Calculated properties

## CH₃-terminated α-cristobalite SiO₂(101) (4.9 Si-CH₃/nm²), F atom (bonded to C of the surface) of reacted F2 (split into CH3F (with CH3 from the slab, with no bond to the surface) and F (on Si)), coverage = 0.61/nm2
HSE06 ΔSCF on r2SCAN+rVV10 geometries results
remark: its lab check passed, but had no case like this; other products may be lower
core-level F 1s binding energy (from the vacuum level of the adsorbate-free surface, calibrated to one measured line): 691.41 eV

## hydroxylated monoclinic HfO2(-111), with 2.3 terminal OH and 2.3 bridging OH per nm², F atom (in F5W; bonded to W, and to Hf of the surface; F-W 2.10 Å, F-surface Hf 2.13 Å; one of 2 alike) of the adsorbed product of the step O-H* + WF6 → O-WF5* + HF, coverage 0.76 per nm²
PBEsol ΔSCF on r2SCAN+rVV10 geometries results
remark: its lab check passed, but had no case like this; the product may have lower forms
core-level F 1s binding energy (from the vacuum level of the adsorbate-free surface, calibrated to one measured line): 689.86 eV

## pristine Mo(110), F atom (bonded to 3 Mo of the surface; one of 2 alike) of reacted hexafluorobutadiene (split into C4F4 (on Mo) and 2 × F (on Mo)), coverage = 0.89/nm2
PBEsol ΔSCF on r2SCAN+rVV10 geometries results
remark: its lab check passed, but had no case like this; other products may be lower
core-level F 1s binding energy (from the Fermi level, calibrated to one measured line): 684.67 eV

## non-crystalline Si₃N₄ functionalized with NH₂ at 4.3 groups/nm² and NH at 4.3 groups/nm², F atom (bonded to Si of the surface; the lower in binding energy of 2 such) of reacted F2 (split into 2 × F (on Si)), coverage = 0.86/nm2
HSE06 ΔSCF on r2SCAN+rVV10 geometries results
remark: its lab check passed, but had no case like this; one small patch, and a learned potential made the glass; the surface is metastable, as it has a lower form; other products may be lower
core-level F 1s binding energy (from the vacuum level of the adsorbate-free surface, calibrated to one measured line): 689.53 eV

## bare Si(100) slab with p(2×2) dimer buckling, F atom (in C2F3O2; bonded to C; one of 3 alike) of reacted CF3COOH (split into C2F3O2 (on Si) and H (on Si)), coverage = 0.85/nm2
HSE06 ΔSCF on r2SCAN+rVV10 geometries results
remark: other products may be lower
core-level F 1s binding energy (from the vacuum level of the adsorbate-free surface, calibrated to one measured line): 692.48 eV

## am-Al₂O₃ with a surface F concentration of 7.2 at./nm², F atom (in a molecule with no bond to the surface; bonded to Cl; one of 2 alike) of intact adsorbed ClF3, coverage = 0.90/nm2
HSE06 ΔSCF on r2SCAN+rVV10 geometries results
remark: its lab check passed, but had no case like this; one small patch, and a learned potential made the glass; the surface is metastable, as it has a lower form; partly dissociated, with a bond stretched by over 18%; a bond of the surface opens; less sure, as electrons probably drifted into a level that the hole pulls down
core-level F 1s binding energy (from the vacuum level of the adsorbate-free surface, calibrated to one measured line): 694.15 eV

## pristine C54 TiSi₂(001), F atom (bonded to Ti of the surface) of adsorbed atomic F, coverage = 0.64/nm2
PBEsol ΔSCF on r2SCAN+rVV10 geometries results
remark: its lab check passed, but had no case like this; the thin slab distorts; the surface is metastable, as it has a lower form
core-level F 1s binding energy (from the Fermi level, calibrated to one measured line): 683.84 eV

## clean RuAl(110) slab, F atom (bonded to Al of the surface) of reacted XeF2 (split into Xe (on Ru), F (on Al) and F (on Al and Ru)), coverage = 1.00/nm2
PBEsol ΔSCF on r2SCAN+rVV10 geometries results
remark: its lab check passed, but had no case like this; other products may be lower
core-level F 1s binding energy (from the Fermi level, calibrated to one measured line): 684.14 eV

## Ru(0001), with a full layer of H in fcc hollows, F atom (in C4HF6; bonded to C; F-C 1.31 Å; one of 2 alike) of reacted hexafluorobutadiene (turned into C4HF6 (with H from the slab, on Ru)), coverage 0.99 per nm²
r2SCAN ΔSCF on r2SCAN+rVV10 geometries results
remark: its lab check passed, but had no case like this; other products may be lower
core-level F 1s binding energy (from the Fermi level, calibrated to one measured line): 687.60 eV

## TiN(111) covered by 2/3 ML O + 1/3 ML OH, both on the N sites that continue the bulk lattice, F atom (bonded to Ti of the surface; accepting an H bond from O) of reacted ClF3 (split into Cl (on Ti), 2 × F (on Ti) and HF (with H from the slab, with no bond to the surface)), coverage = 1.08/nm2
r2SCAN ΔSCF on r2SCAN+rVV10 geometries results
remark: its lab check passed, but had no case like this; an idealized termination; other products may be lower
core-level F 1s binding energy (from the Fermi level, calibrated to one measured line): 684.52 eV

## pristine Rh(111), F atom (bonded to 3 Rh of the surface; one of 2 alike) of reacted XeF2 (split into Xe (on Rh) and 2 × F (on Rh)), coverage = 1.01/nm2
r2SCAN ΔSCF on r2SCAN+rVV10 geometries results
remark: its lab check passed, but had no case like this; other products may be lower
core-level F 1s binding energy (from the Fermi level, calibrated to one measured line): 682.73 eV

## pristine Ir(111), F atom (bonded to Mo; F-Mo 1.84 Å; one of 2 alike) of intact adsorbed MoF6, coverage = 0.98/nm2
r2SCAN ΔSCF on r2SCAN+rVV10 geometries results
remark: its lab check passed, but had no case like this; partly dissociated, with a bond stretched by over 18%
core-level F 1s binding energy (from the Fermi level, calibrated to one measured line): 683.35 eV

## Si₀.₅Ge₀.₅(100)-(2×1):H with one H per dimer atom, F atom (in F2N; bonded to N; one of 2 alike) of reacted NF3 (split into F2N (on Ge) and F (on Si)), coverage = 0.82/nm2
PBEsol ΔSCF on r2SCAN+rVV10 geometries results
remark: one random arrangement of the alloy; other products may be lower; less sure, as electrons probably drifted into a level that the hole pulls down
core-level F 1s binding energy (from the vacuum level of the adsorbate-free surface, calibrated to one measured line): 690.47 eV

## a-InGaZnO₄ with OH coverage of 6.9 nm⁻², F atom (bonded to B, and to Ga of the surface) of intact adsorbed BF3, coverage = 0.86/nm2
r2SCAN ΔSCF on r2SCAN+rVV10 geometries results
remark: its lab check passed, but had no case like this; one small patch, and a learned potential made the glass; the surface is metastable, as it has a lower form; partly dissociated, with a bond stretched by over 18%; a bond of the surface opens
core-level F 1s binding energy (from the vacuum level of the adsorbate-free surface, calibrated to one measured line): 691.00 eV